* Ta (tantalum) (P4$_2$/mnm), vacancy-trapped helium, the lowest of the inequivalent Ta sites, He next to 2 Ta: r²SCAN vibrational energy ħω of He in the fixed host (lowest of three modes) 31 meV, vibrational energy ħω of He in the fixed host (middle of three modes) 37 meV, vibrational energy ħω of He in the fixed host (highest of three modes) 62 meV